Computed values

Calculations on Ti2TaC [C2/m] with Ziman's formula (on r2SCAN's electron-phonon coupling, with PBEsol's spin-orbit correction) yield a phonon-limited (1/ρ)(dρ/dT) at T = 300 K of 0.371 % per K.
With Ziman's formula (on r2SCAN's electron-phonon coupling, with PBEsol's spin-orbit correction), we obtain for tetragonal Sc₂InSn₃ [I4₁/amd] a phonon-limited (1/ρ)(dρ/dT) at T = 300 K of 0.353 % per K.
Calculations on ThPdAl3 [I4mm] with Ziman's formula (on r2SCAN's electron-phonon coupling, with PBEsol's spin-orbit correction) yield a phonon-limited (1/ρ)(dρ/dT) at T = 300 K of 0.370 % per K.
Calculations on Zr3PbN [Cmcm] with Ziman's formula (on r2SCAN's electron-phonon coupling, with PBEsol's spin-orbit correction) yield a phonon-limited (1/ρ)(dρ/dT) at T = 300 K of 0.368 % per K.
With Ziman's formula (on r2SCAN's electron-phonon coupling, with PBEsol's spin-orbit correction), we obtain for HfZr3N4 [P-6m2] (spin-orbit: if heavy) a phonon-limited (1/ρ)(dρ/dT) at T = 300 K of 0.445 % per K.
Calculations on HfZr2C2 [C2/m] (spin-orbit: if heavy) with Ziman's formula (on r2SCAN's electron-phonon coupling, with PBEsol's spin-orbit correction) yield a phonon-limited (1/ρ)(dρ/dT) at T = 300 K of 0.451 % per K.
With Ziman's formula (on r2SCAN's electron-phonon coupling, with PBEsol's spin-orbit correction), we obtain for Hf₂InC MAX phase a phonon-limited (1/ρ)(dρ/dT) at T = 300 K of 0.385 % per K.
With Ziman's formula (on r2SCAN's electron-phonon coupling, with PBEsol's spin-orbit correction), we obtain for orthorhombic NaHf₄N₅ [Immm] a phonon-limited (1/ρ)(dρ/dT) at T = 300 K of 0.421 % per K.
Calculations on TaMoN [P4/nmm] with Ziman's formula (on r2SCAN's electron-phonon coupling, with PBEsol's spin-orbit correction) yield a phonon-limited (1/ρ)(dρ/dT) at T = 300 K of 0.387 % per K.
Calculations on hexagonal Sc₃Hf₂Pb₃ [P6₃/mcm] with Ziman's formula (on r2SCAN's electron-phonon coupling, with PBEsol's spin-orbit correction) yield a phonon-limited (1/ρ)(dρ/dT) at T = 300 K of 0.352 % per K.
With Ziman's formula (on r2SCAN's electron-phonon coupling, with PBEsol's spin-orbit correction), we obtain for tetragonal W₃Si₄ [I4/mmm] a phonon-limited (1/ρ)(dρ/dT) at T = 300 K of 0.399 % per K.
With Ziman's formula (on r2SCAN's electron-phonon coupling, with PBEsol's spin-orbit correction), we obtain for orthorhombic Ca₂YAu₃ [Cmmm] a phonon-limited (1/ρ)(dρ/dT) at T = 300 K of 0.343 % per K.
Calculations on Zr2CBi [P63/mmc] with Ziman's formula (on r2SCAN's electron-phonon coupling, with PBEsol's spin-orbit correction) yield a phonon-limited (1/ρ)(dρ/dT) at T = 300 K of 0.370 % per K.
With Ziman's formula (on r2SCAN's electron-phonon coupling, with PBEsol's spin-orbit correction), we obtain for hexagonal GaHf₃N₂ [P6₃/mmc] a phonon-limited (1/ρ)(dρ/dT) at T = 300 K of 0.397 % per K.
With Ziman's formula (on r2SCAN's electron-phonon coupling, with PBEsol's spin-orbit correction), we obtain for orthorhombic Th₂Cu₅Al₅ [Pmmm] a phonon-limited (1/ρ)(dρ/dT) at T = 300 K of 0.362 % per K.
Calculations on Ta3W2Mo4 [P-3m1] with Ziman's formula (on r2SCAN's electron-phonon coupling, with PBEsol's spin-orbit correction) yield a phonon-limited (1/ρ)(dρ/dT) at T = 300 K of 0.374 % per K.